Calculated properties

a mean-field microkinetic model on RPBE//rev-vdW-DF2 (worse than guessing on published processes) gives Rh thermal ALD on Rh(211) with Rh(C2H4)2(acac) as precursor and B2H6 as co-reactant (doses: 10 Pa for 2 s then 100 Pa for 10 s, with 5 s purges, acac: acetylacetonate) (remark: this model missed its lab check; every site acts as a step edge in the model; the model has no sink for the precursor's carbon, so any that stays limits growth; saturation is unsure, as dense layers rebuild the surface; no growth of Rh, with solid B favoured; that may be false, as this functional puts deposition too far uphill; not yet steady) a net Rh growth per cycle (100 °C) of 0.0068 atoms/nm², a net Rh growth per cycle (200 °C) of 0.013 atoms/nm², a net Rh growth per cycle (300 °C) of 0.00 atoms/nm² and a net Rh growth per cycle (400 °C) of 0.00 atoms/nm².